orthorhombic RbH₂PO₂ in Pnma, No. 62, (100) facet, outermost layer H, subsurface RbPO₂, from the bulk band edges
functional: DFT (r2SCAN)
electron affinity χ: 0.36 eV

Sr3Ge2B6O16 in P-1, (001) surface, ending in half a plane of O over GeO, half a plane of O and BO, from the bulk band edges
functional: DFT (r2SCAN)
electron affinity χ: 4.99 eV

monoclinic UNa₂Te₂O₁₀ in C2/m, No. 12, (100) facet, outermost layer Na, subsurface O, from the bulk band edges
functional: hybrid DFT (HSE06)
electron affinity χ: 2.45 eV

monoclinic Sb₂Se₃ in C2/m, No. 12, (201̄) facet, outermost layer Se, subsurface Sb, from the bulk band edges
functional: r2SCAN+rVV10
electron affinity χ: 4.24 eV
measured: Sb2Se3 (Pnma): electron affinity = 4.15 eV

triclinic C₁₀H₈CoN₆O₄S₂ in P1̄, No. 2, (100) facet, outermost layer H, subsurface CO (out of CH₂O) and H, from the bulk band edges
functional: r2SCAN+rVV10
electron affinity χ: 3.64 eV

tetragonal Al₂CS in I4̄2d, No. 122, (101) facet, outermost layer half a layer of S, subsurface Al, from the bulk band edges
functional: hybrid DFT (HSE06)
electron affinity χ: 3.96 eV

RbSn2Br5 in I4/mcm, (102) surface, ending in Sn over Br, from the bulk band edges
functional: r2SCAN+rVV10
electron affinity χ: 3.49 eV

monoclinic Fe₇Ca₂O₁₁ in C2/m, No. 12, (001) facet, outermost layer CaO, subsurface O and Fe, from the bulk band edges
functional: hybrid DFT (HSE06)
electron affinity χ: 1.93 eV

monoclinic Nb₂Mg₂O₇ in C2/m, No. 12, (110) facet, outermost layer O, subsurface O and Mg, from the bulk band edges
functional: hybrid DFT (HSE06)
electron affinity χ: 3.78 eV

wurtzite-derived MoZn₃N₄, (001) facet, outermost layer 3 N, subsurface Zn₃Mo, from the bulk band edges
functional: DFT (r2SCAN)
electron affinity χ: 4.10 eV

orthorhombic VMg₂BiO₆ in Pnma, No. 62, (100) facet, outermost layer O, subsurface O and V, from the bulk band edges
functional: hybrid DFT (HSE06)
electron affinity χ: 4.44 eV

BaMg2OsH8 in P42/mmc, (102) surface, ending in half a plane of H over Mg, from the bulk band edges
functional: DFT (r2SCAN)
electron affinity χ: 2.43 eV

orthorhombic InP₄N₇ in Pmn2₁, No. 31, (010) facet, outermost layer In (out of InP₂), subsurface 2 N, 2 P (out of InP₂) and 3 N, from the bulk band edges
functional: hybrid DFT (HSE06)
electron affinity χ: 1.92 eV

chiolite Al₃Na₅F₁₄, (001) facet, outermost layer half a layer of Na, subsurface F, from the bulk band edges
functional: DFT (r2SCAN)
electron affinity χ: -1.29 eV

Ba7Zr(BO3)6 in R-3, (11-20) surface, ending in half a plane of Ba2O2 over Ba, from the bulk band edges
functional: DFT (r2SCAN)
electron affinity χ: -0.76 eV

orthorhombic GaSrH₅ in Pnma, No. 62, (001) facet, outermost layer H (out of GaH₃), subsurface GaH₂ (out of GaH₃) and 2 H, from the bulk band edges
functional: hybrid DFT (HSE06)
electron affinity χ: 2.20 eV

trigonal NbAl₃Ca₃Si₂O₁₄ in P321, No. 150, (101̄0) facet, outermost layer O, subsurface Ca, from the bulk band edges
functional: DFT (r2SCAN)
electron affinity χ: 3.32 eV

monoclinic GeNTe in C2/m, No. 12, (023) facet, outermost layer N, subsurface N, N, half a layer of Te and N, from the bulk band edges
functional: hybrid DFT (HSE06)
electron affinity χ: 3.59 eV

tetragonal AlZn₂CuSe₄ in I4̄2m, No. 121, (101) facet, outermost layer half a layer of Cu, subsurface Se, from the bulk band edges
functional: DFT (r2SCAN)
electron affinity χ: 3.93 eV

Ba3CaO4 in Amm2, (100) surface, ending in BaCaO2 over Ba2O2, from the bulk band edges
functional: hybrid DFT (HSE06)
electron affinity χ: 0.38 eV

monoclinic FeSrTeO₆ in C2, No. 5, (001) facet, outermost layer half a layer of Sr, subsurface O, from the bulk band edges
functional: hybrid DFT (HSE06)
electron affinity χ: 2.75 eV

tetragonal AlGaAg₂Se₄ in I4̄, No. 82, (101) facet, outermost layer Se, subsurface Al, from the bulk band edges
functional: hybrid DFT (HSE06)
electron affinity χ: 4.40 eV

VO(S2O7)(SO4) in P-1, (010) surface, ending in O over 4 O, from the bulk band edges
functional: hybrid DFT (HSE06)
electron affinity χ: 8.66 eV

Ca4Hf4O11 in Pm, (010) surface, ending in 2 O over 2 Hf, 2 O and Ca2O2, from the bulk band edges
functional: hybrid DFT (HSE06)
electron affinity χ: 1.13 eV